Crystal  Space group  Case  measured  Method  Remark  ΔEf [eV/atom]
CoNi₃Si₈  C2/m  -  -  DFT (LDA)  -  -0.53
FeCuNi₂  P2/m  -  -  RPBE  doubtful: it includes the strain energy of another functional's geometry  0.04
Hg₂PbGeO₆  R3̄  m/n superlattice, m = 1, n = 1  -  DFT-PBEsol  -  -0.89
InGaTe₂  -  two-dimensional structure  -  PBE+D4  doubtful: it includes the strain energy of another functional's geometry  -0.18
Cd₂AsBr  -  two-dimensional structure  -  SevenNet-l3i5+D3(BJ) (machine-learned potential)  -  -0.27
HfCl₄  P2/c  -  formation enthalpy = -233.9 kcal/mol  PBE+D3(BJ)  -  -1.95
Cs₂CdPbBr₆  P4/mmm  m/n superlattice, m = 1, n = 1  -  MS2  doubtful: it includes the strain energy of another functional's geometry  -1.39
CoPtNi₂  P2/m  -  -  PET-OMat-S (machine-learned potential)  -  -0.03
Be₄CuMg  F4̄3m  -  -  DFT-PBE  -  -0.02
CsNaTe  P4/nmm  -  -  PBE+D3(BJ)  -  -1.04
RuPtNi₂Si₂Ge₂  Pm  m/n superlattice, m = 1, n = 1  -  revPBE  doubtful: it relaxed to a cell whose proportions differ from the given one's by over 8%  -0.37
half-Heusler LaPtBi  -  -  -  DFT-PBE  -  -1.05
TlPbI₃  Cmcm  -  -  DFT-r2SCAN  -  -0.91
Pb₃CdTe₄  C2/m  -  -  DFT-PBEsol  -  -0.34
CsLuSeS  P2/m  m/n superlattice, m = 1, n = 1  -  DFT-PBEsol  -  -1.76
ScNbO₄  Cmmm  -  -  SevenNet-0 (machine-learned potential)  -  -3.00